Calculated properties

cubic BAs [F-43m], Ni on B's site, charge -1, 2 unpaired electrons, no free-carrier scattering
functional: HSE06 (partly with r2SCAN force constants) + T-matrix and Boltzmann transport
remark: the same calculation in r2SCAN missed its lab check on dopants that give free carriers; leaves out scattering by the defect's spin or reorientation; from a small supercell, whose images affect the defect strongly; rough, as an atom is too loosely held to be harmonic
number density of defects degrading the 300 K lattice thermal conductivity by 10%: 3.3e+17 cm⁻³
number density of defects degrading the 300 K lattice thermal conductivity by 50%: 3.5e+18 cm⁻³

breakup of free CF3CH2CHF2⁺ into the CF3⁺ fragment ion and its neutral partner CHF2CH2, parent molecule: 1,1,1,3,3-pentafluoropropane
functional: ωB97M-V//ωB97X-D3(BJ)
remark: not checked against measurements; the ion is at best metastable
energy of dissociation at 0 K: 1.24 eV

bare NiAl(110), Cl atom (bonded to Zr, and to Al of the surface; one of 4 alike) of intact adsorbed ZrCl4, coverage 1.08 per nm²
functional: RPBE ΔSCF on r2SCAN+rVV10 geometries
remark: its lab check passed, but had no case like this
Cl 2p3/2 core-electron binding energy (CEBE) from EF on a scale anchored to one measured line: 198.75 eV

amorphous Ga-Zn oxide (Ga:Zn = 1:5), Ga atom (bonded to 4 O; 3.57 Å from the defect) at an O vacancy holding one H (charge -1; as H on metal; the missing O was bonded to 1 Ga and 2 Zn; nearest metals Zn at 1.8 Å, Zn at 2.1 Å, Zn at 2.7 Å, Zn at 2.7 Å and Ga at 2.9 Å)
functional: r2SCAN meta-GGA
remark: not checked against measurements; a learned potential made the glass; metals trap two of the electrons, and in HSE06 such forms are almost never as stable as charge +1; without the cell's charged background, about 0.2 eV higher per unit of positive charge; with the core hole its sign may differ
initial-state contribution to the Ga 1s binding energy shift from the average over Ga atoms in the defect-free film: -0.38 eV
initial-state Ga 1s core-level binding energy shift relative to the same atom in the defect-free structure: 0.06 eV

N on O's site in amorphous In-Zn oxide (In:Zn = 1:2), at an O site originally bonded to Zn at 2.00 Å, In at 2.08 Å, Zn at 2.09 Å, In at 2.09 Å
functional: r2SCAN meta-GGA
remark: a learned potential made the glass; not checked against measurements, and a related check on crystals missed; a single hole may be bound too weakly; one site in one model; may include the glass's own relaxation; includes a lasting rearrangement of the glass
effective electron–electron correlation energy U: -0.26 eV

gaseous Te(OMe)2, name: dimethoxotellurium
functional: ωB97M-V without VV10//ωB97X-D3(BJ)
remark: not checked against measurements
static electronic polarizability (αxx + αyy + αzz)/3: 11.1 Å³

(0001)-oriented β-Si3N4 with 6.0 NH2 and 6.0 NH surface species per nm², band of the antisymmetric deformation of CH3 bonded to O (mixed with the antisymmetric deformation of CH3 bonded to C; 2 modes per cell) at the reacting site after the step N-H* + Hf(MeCp)2Me(OMe) → N-Hf(MeCp)2(OMe)* + CH4, supercell cross-section 1.5 nm²
functional: r2SCAN+rVV10
remark: not checked against measurements; the product may have lower forms
infrared intensity per cell for polarization perpendicular to the surface: 4.3 km/mol

AlN in the flat-layer P6_3/mmc-type hexagonal structure (planarity imposed), with Mg on 16.7% and Si on 16.7% of cation sites, zero external stress, random alloy modelled by one Al32Mg8Si8N48 SQS
functional: r2SCAN+rVV10
average Bader charge of Al: 2.52 e
average Bader charge of Mg: 1.71 e
average Bader charge of Si: 3.15 e
average Bader charge of N: -2.49 e